InAgO (space group Pma2) | rev-vdW-DF2 | DOS within ~0.4 eV of E_F 0.151 states/eV per atom